Simulation summary

When NiSi (MnP-type), (101) twin boundary, Ni on Si site (lowest-energy configuration, 1.01 nm² per antisite atom) is calculated with r2SCAN, the shortest Ni-Si distance from the antisite atom is 2.32 Å, the shortest Ni-Ni distance from the antisite atom is 2.34 Å, the Bader charge of the Ni antisite atom is -0.17 e and the Voronoi volume of the Ni antisite atom is 13.2 Å³.